compound; space group; case; functional; remark; result
Fe3Ni2; Pmna, no. 53; (100) facet, 8.0 Å film; HSE06; -; calculated energy gap 0.00 eV
CoNi4Cu3; P2/m, no. 10; neutral missing nickel atom (next to 8 Cu and 4 Ni), 32-atom cell; HSE12; doubtful: the run may have ended in a false, metastable or unconverged electronic or spin state; "density of electronic states g(E) within roughly 0.4 eV on either side of the Fermi level 0.225 states/eV per atom; spin polarization P close to the Fermi level -13.00 %; total spin magnetic moment of the cell 21.45 μB; highest spin magnetic moment among all atomic sites 2.250 μB"
MgZn3SSe3; P3m1, no. 156; (11-20) facet, 9.9 Å film; LDA; -; ionization energy 6.11 eV
LiBa2AgP2; P-6m2; (11-20) surface, 11.1 Å film; r2SCAN+D3(BJ)-ATM+SOC; -; ionization energy 3.30 eV